At the r2SCAN+rVV10 level, polar orthorhombic (Pca21) Hf0.5Zr0.5O2 with Ti on 6.25% of the cation sites ((001) film at 0% biaxial strain, one quasi-random Hf15Zr15Ti2O64 cell, uniform polarization reversal with the polar and spacer layers swapping roles) (remark: not checked against measurements) shows a polarisation switching barrier of 57.4 meV per formula unit, an energy of the polarization-reversed state with respect to the starting state, for a fixed dopant arrangement of 0.0 meV per formula unit and a P$_{s}$ along c (ΔP/2) of 53.3 μC/cm².

According to LDA, Sr-doped polar orthorhombic HfO$_{2}$ (Pca2₁) with Sr on 3.12% of cation sites and charge-compensating vacancies on 1.56% of O sites ((001) thin film, in-plane biaxial strain -3%, one Hf$_{31}$SrO$_{63}$ quasirandom supercell, homogeneous ferroelectric switching along the polar/spacer layer-exchange path) (remark: not checked against measurements) has a polarisation switching barrier of 80.9 meV per formula unit, an energy of the polarization-reversed state with respect to the starting state, for a fixed dopant arrangement of 32.0 meV per formula unit and a P$_{s}$ along c (ΔP/2) of 60.1 μC/cm².

At the r2SCAN level, Mg-doped polar orthorhombic ZrO$_{2}$ (Pca2₁) with Mg on 3.12% of cation sites and charge-compensating vacancies on 1.56% of O sites ((001) thin film, in-plane biaxial strain -3%, one Zr$_{31}$MgO$_{63}$ quasirandom supercell, homogeneous ferroelectric switching with the path passing through the tetragonal polymorph) (remark: not checked against measurements) shows a polarisation switching barrier of 36.0 meV per formula unit, an energy of the polarization-reversed state with respect to the starting state, for a fixed dopant arrangement of 11.2 meV per formula unit and a P$_{s}$ along c (ΔP/2) of 57.7 μC/cm².

At the HSE06 on r2SCAN+rVV10 geometries level, wurtzite GaN containing 33.3 at.% scandium relative to total cations ((0001) film, +1% biaxial strain, Ga$_{32}$Sc$_{16}$N$_{48}$ SQS cell, homogeneous polarization switching via the h-BN-like structure) (remark: not checked against measurements) shows a polarisation switching barrier of 276.2 meV per formula unit.

At the LDA level, polar orthorhombic (Pca21) ZrO2 ((111) film at +3% biaxial strain, uniform polarization reversal through the tetragonal structure) (remark: not checked against measurements; the tetragonal structure is no minimum here, so the path may pass by others) shows a polarisation switching barrier of 16.9 meV per formula unit and a P$_{s}$ along c (ΔP/2) of 47.1 μC/cm².

According to r2SCAN, polar orthorhombic (Pca2_1) ZrO$_{2}$, La on 6.25% of cation sites, Ce on 3.12% of cation sites, compensating O vacancies on 1.56% of O sites (σ = 0, Zr$_{29}$La$_{2}$CeO$_{63}$ SQS (one configuration), homogeneous P reversal through Pbcm, O anions traversing the metal planes) (remark: not checked against measurements) has a polarisation switching barrier of 131.8 meV per formula unit, an energy of the polarization-reversed state with respect to the starting state, for a fixed dopant arrangement of -1.1 meV per formula unit and a P$_{s}$ along c (ΔP/2) of 69.4 μC/cm².

At the HSE06 on r2SCAN+rVV10 geometries level, wurtzite GaN containing 41.7 at.% scandium relative to total cations ((0001) film, 0% biaxial strain, Ga$_{28}$Sc$_{20}$N$_{48}$ SQS cell, homogeneous polarization switching via the h-BN-like structure) (remark: not checked against measurements) shows a polarisation switching barrier of 268.4 meV per formula unit.

According to PBEsol, magnesium-doped wurtzite ZnO, 25% of cation sites, column-ordered along the c direction (no applied stress, Zn$_{36}$Mg$_{12}$O$_{48}$ supercell, polarization reversed uniformly by way of the layered hexagonal phase) (remark: not checked against measurements) has a polarisation switching barrier of 77.7 meV per formula unit and an energy of the polarization-reversed state with respect to the starting state, for a fixed dopant arrangement of 0.0 meV per formula unit.

At the PBEsol level, In,Nb-codoped polar orthorhombic Hf$_{0.5}$Zr$_{0.5}$O$_{2}$ (Pca2₁) with 12.5% In and 12.5% Nb on the cation sites (all stresses relaxed to zero, one SQS model Hf$_{12}$Zr$_{12}$In$_{4}$Nb$_{4}$O$_{64}$, homogeneous (not domain-wall) switching with polar and spacer layers swapped) (remark: not checked against measurements; another path to the same state is lower) shows a polarisation switching barrier of 59.2 meV per formula unit.

According to r2SCAN+rVV10, wurtzite Ga$_{0.75}$Sc$_{0.25}$N containing 12.5 at.% indium relative to total cations (zero external stress, single Ga$_{30}$Sc$_{12}$In$_{6}$N$_{48}$ SQS cell, concerted ferroelectric switching via layered hexagonal geometry) (remark: not checked against measurements) has a polarisation switching barrier of 247.6 meV per formula unit, an energy of the polarization-reversed state with respect to the starting state, for a fixed dopant arrangement of 4.3 meV per formula unit and a P$_{s}$ along c (ΔP/2) of 118.3 μC/cm².

At the LDA level, wurtzite Zn$_{0.67}$Mg$_{0.33}$O containing 16.7 at.% beryllium relative to total cations (zero external stress, single Zn$_{24}$Mg$_{16}$Be$_{8}$O$_{48}$ SQS cell, concerted ferroelectric switching via layered hexagonal geometry) (remark: not checked against measurements) shows a polarisation switching barrier of 105.6 meV per formula unit, an energy of the polarization-reversed state with respect to the starting state, for a fixed dopant arrangement of -0.6 meV per formula unit and a P$_{s}$ along c (ΔP/2) of 88.8 μC/cm².

According to r2SCAN, wurtzite AlN containing 33.3 at.% lutetium relative to total cations ((0001) film, +1% biaxial strain, one Al$_{32}$Lu$_{16}$N$_{48}$ SQS, lowest-barrier unconstrained switching path found, 48 f.u.) (remark: not checked against measurements) has a polarisation switching barrier of 43.2 meV per formula unit.

At the r2SCAN level, Ce-doped polar orthorhombic HfO$_{2}$ (Pca2₁) with Ce on 6.25% of cation sites (film orientation (111), biaxial strain 0%, one Hf$_{30}$Ce$_{2}$O$_{64}$ SQS, switching path: uniform, via Pbcm, oxygen through the cation planes) (remark: not checked against measurements) shows a polarisation switching barrier of 179.7 meV per formula unit, an energy of the polarization-reversed state with respect to the starting state, for a fixed dopant arrangement of -0.1 meV per formula unit and a P$_{s}$ along c (ΔP/2) of 70.7 μC/cm².

According to r2SCAN, Ga,Nb-codoped polar orthorhombic ZrO$_{2}$ (Pca2₁) with 3.12% Ga and 3.12% Nb on the cation sites (σ = 0, Zr$_{30}$GaNbO$_{64}$ SQS (one configuration), homogeneous P reversal through Pbcm, O anions traversing the metal planes) (remark: not checked against measurements) has a polarisation switching barrier of 138.7 meV per formula unit, an energy of the polarization-reversed state with respect to the starting state, for a fixed dopant arrangement of -1.0 meV per formula unit and a P$_{s}$ along c (ΔP/2) of 71.1 μC/cm².

According to LDA, Fe-doped polar orthorhombic Hf$_{0.5}$Zr$_{0.5}$O$_{2}$ (Pca2₁) with Fe on 12.5% of cation sites and charge-compensating vacancies on 3.12% of O sites (stress-free, one Hf$_{14}$Zr$_{14}$Fe$_{4}$O$_{62}$ SQS, homogeneous ferroelectric reversal along the tetragonal-mediated path) (remark: not checked against measurements) has a polarisation switching barrier of 69.4 meV per formula unit, an energy of the polarization-reversed state with respect to the starting state, for a fixed dopant arrangement of 61.0 meV per formula unit and a P$_{s}$ along c (ΔP/2) of 45.9 μC/cm².

At the HSE06 on r2SCAN+rVV10 geometries level, polar orthorhombic (Pca21) Hf0.5Zr0.5O2 with Al on 6.25% of the cation sites and compensating vacancies on 1.56% of the O sites ((001) film at -3% biaxial strain, one quasi-random Hf15Zr15Al2O63 cell, uniform polarization reversal with the polar and spacer layers swapping roles) (remark: not checked against measurements) shows a polarisation switching barrier of 49.4 meV per formula unit.

According to PBEsol, wurtzite GaN containing 16.7 at.% lutetium relative to total cations (0 GPa, one Ga$_{40}$Lu$_{8}$N$_{48}$ quasirandom supercell, lowest of the unconstrained ferroelectric switching paths found, 48 formula units) (remark: not checked against measurements) has a polarisation switching barrier of 93.4 meV per formula unit.

According to HSE06 on r2SCAN+rVV10 geometries, wurtzite GaN containing 16.7 at.% gadolinium relative to total cations (zero external stress, single Ga$_{40}$Gd$_{8}$N$_{48}$ SQS cell, concerted ferroelectric switching via layered hexagonal geometry) (remark: not checked against measurements) has a polarisation switching barrier of 377.6 meV per formula unit.

At the r2SCAN level, Lu,Ta-codoped polar orthorhombic Hf$_{0.5}$Zr$_{0.5}$O$_{2}$ (Pca2₁) with 12.5% Lu and 12.5% Ta on the cation sites (σ = 0, Hf$_{12}$Zr$_{12}$Lu$_{4}$Ta$_{4}$O$_{64}$ SQS (one configuration), homogeneous P reversal through Pbcm, O anions traversing the metal planes) (remark: not checked against measurements) shows a polarisation switching barrier of 154.6 meV per formula unit, an energy of the polarization-reversed state with respect to the starting state, for a fixed dopant arrangement of -0.2 meV per formula unit and a P$_{s}$ along c (ΔP/2) of 68.6 μC/cm².

At the r2SCAN level, Pb-doped polar orthorhombic Hf$_{0.5}$Zr$_{0.5}$O$_{2}$ (Pca2₁) with Pb on 3.12% of cation sites and charge-compensating vacancies on 1.56% of O sites (stress-free, one Zr$_{16}$Hf$_{15}$PbO$_{63}$ SQS, homogeneous ferroelectric reversal along the tetragonal-mediated path) (remark: not checked against measurements) shows a polarisation switching barrier of 64.1 meV per formula unit, an energy of the polarization-reversed state with respect to the starting state, for a fixed dopant arrangement of 40.8 meV per formula unit and a P$_{s}$ along c (ΔP/2) of 46.5 μC/cm².

At the HSE06 on r2SCAN+rVV10 geometries level, wurtzite GaN containing 29.2 at.% scandium relative to total cations (0 GPa, one Ga$_{34}$Sc$_{14}$N$_{48}$ quasirandom supercell, lowest of the unconstrained ferroelectric switching paths found, 48 formula units) (remark: not checked against measurements) shows a polarisation switching barrier of 80.7 meV per formula unit.

At the r2SCAN level, wurtzite GaN containing 16.7 at.% gadolinium relative to total cations ((0001) film, -1% biaxial strain, one Ga$_{40}$Gd$_{8}$N$_{48}$ SQS, lowest-barrier unconstrained switching path found, 48 f.u.) (remark: not checked against measurements) shows a polarisation switching barrier of 91.9 meV per formula unit.

At the r2SCAN+rVV10 level, Hf$_{0.75}$Zr$_{0.25}$O$_{2}$ (Pca2₁) (all stresses relaxed to zero, one SQS model Hf$_{24}$Zr$_{8}$O$_{64}$, homogeneous (not domain-wall) switching with polar and spacer layers swapped) (remark: not checked against measurements; another path to the same state is lower) shows a polarisation switching barrier of 94.6 meV per formula unit.

At the PBEsol level, polar orthorhombic (Pca2_1) Hf$_{0.5}$Zr$_{0.5}$O$_{2}$, Al on 6.25% of cation sites, Ge on 3.12% of cation sites, compensating O vacancies on 1.56% of O sites (σ = 0, Zr$_{15}$Hf$_{14}$Al$_{2}$GeO$_{63}$ SQS (one configuration), homogeneous P reversal through Pbcm, O anions traversing the metal planes) (remark: not checked against measurements) shows a polarisation switching barrier of 157.2 meV per formula unit, an energy of the polarization-reversed state with respect to the starting state, for a fixed dopant arrangement of 13.0 meV per formula unit and a P$_{s}$ along c (ΔP/2) of 77.2 μC/cm².